Crystal & Space group & Functional & Mean nearest-neighbour (NN) distance of germanium for a coordination number of 9 [angstrom] & Mean nearest-neighbour (NN) distance of silicon for a coordination number of 9 [angstrom] \\
\hline
Ti$_2$TaPd$_3$Si$_2$Ge & Pm, No. 6 & r²SCAN & 2.645 & 2.576 \\